First-principles data

Q: What does r2SCAN+U+rVV10 give for the (101) facet of C₄H₁₂N₂O₆V₂ [P2₁/c] (terminated by half a plane of O₂H₂, with H (out of VCNH), H (out of COH₃), COH₂ (out of COH₃), VCN (out of VCNH), half a plane of O₂H₂ and O₂H₂ beneath)?
A: The shift of the outer H atoms toward the vacuum, relative to the slab midplane is 0.24 Å and the shift of the outer O atoms toward the vacuum, relative to the slab midplane is -0.11 Å.

Task: estimate the r²SCAN result for the (101̄) facet of X2-erbium monosilicate (O-terminated, with O and Er beneath).
Answer: shift of the outer O atoms toward the vacuum, relative to the slab midplane -0.12 Å

Q: What does r²SCAN give for the (10-11) surface of D019 WIr3 [P63/mmc] (ending in WIr over 2 Ir)?
A: The shift of the outer W atoms toward the vacuum, relative to the slab midplane is -0.23 Å and the shift of the outer Ir atoms toward the vacuum, relative to the slab midplane is -0.13 Å.

Q: What does r²SCAN give for the (100) facet of RhSnS (rhodium tin sulfide) [P2₁/c] (S-terminated, with Rh beneath)?
A: The shift of the outer S atoms toward the vacuum, relative to the slab midplane is -0.07 Å.